First-principles data

- monoclinic manganese chromium aluminum boride (MnCr3Al2B4) [Cm, No. 8]: LDA (remark: doubtful: it includes the strain energy of another functional's geometry) ΔH_mix relative to Mn2AlB2 (Cmmm) and Cr2AlB2 (Cmmm) -10.85 meV per atom